| Compound | Space group | System | Method | Remark | Result | expt. |
|---|---|---|---|---|---|---|
| Mg6Pd2Zn | No. 164 | - | TM | doubtful: it includes the strain energy of another functional's geometry | ΔHf -0.29 eV/atom | - |
| BaMgAu | - | (101) film, about 12 Å thick (on the ordered crystal's own axes), with Cu for the outermost Au | r2SCAN | - | work function 3.32 eV | - |
| Pb2O3 | P21/c | (001) surface, 10.8 Å film | r2SCAN | - | surface energy γ 0.74 J m-2 | - |
| Ga2BiSbO8 | No. 65 | neutral Ga monovacancy, 48-atom supercell, referenced to the pure elements | r2SCAN | - | E_f 11.04 eV | - |
| K2LiGaAs2(110) surface | No. 64 | slab thickness = 4.8 Å | HISS | - | calculated bandgap 1.71 eV | - |
| rock-salt SnTe | Fm-3m | Ta substituting for Sn, 1 in 16 | PBEsol | doubtful: the moment doesn't fit the electron count, so bands are partly filled on this k-mesh | net μ_spin per cell 2.549 μB; largest local spin magnetic moment μ_spin 1.319 μB | - |
| TiAuAl(110) surface | No. 107 | slab thickness = 8.3 Å | PBEsol | - | surface energy γ 1.63 J m-2 | - |
| ordered Cd0.8Hg0.2S0.6Te0.4 | No. 8 | neutral Hg-on-Te antisite defect (next to 3 Cd and 1 Hg), 30-atom supercell | HSE06 | - | mean outward relaxation of the nearest neighbours around the defect -0.026 Å; maximum host-atom displacement Δr_max 1.605 Å | - |
| Cu2MoCl6 | No. 148 | 2D sheet, 2-layer stack | MS-B86bl | - | net magnetic moment μ 0.22 μB per atom | - |
| Mn3Al9Si | No. 194 | Mn-site Ag, 1/6 substitution | r2SCAN | - | a 7.527 Å; lattice parameter c 7.726 Å; average bond length at the dopant site (12 nearest neighbors) 2.693 Å; per-atom volume change ΔV/V0 2.311 % | - |
| LiAlSi2O6 | No. 21 | - | PBEsol | - | ΔHf -2.88 eV/atom | LiAlSi2O6 (α-spodumene, C2/c): formation enthalpy = -729.4 kcal/mol, or -3.163 eV/atom |
| SrCa5O6 | No. 12 | - | PBEsol | - | ΔHf -3.01 eV/atom | - |
| AgBS2 | - | (100) slab, ca. 13 Å thick, in the ordered crystal's own setting | r2SCAN | - | electron affinity χ 4.22 eV | - |
| HfTi3Cr3N7 | No. 107 | - | PBEsol | not the ground state | incompressibility 273 GPa | - |
| ordered Si0.5Sn0.5 | No. 25 | - | r2SCAN | - | a 4.210 Å; b lattice parameter 4.249 Å; lattice parameter c 18.12 Å | - |
| ordered BaGaAlSe3.5S0.5 | No. 8 | - | r2SCAN | - | GH 17.55 GPa; E_VRH 44.20 GPa; mixing energy relative to BaGaAlS4 and BaGaAlSe4 in the P4/nbm structure 2.366 meV/atom; Voigt-Reuss-Hill Poisson ratio ν_VRH 0.259; longitudinal sound speed in the polycrystalline material 3.533 km/s; polycrystalline shear wave velocity 2.015 km/s | - |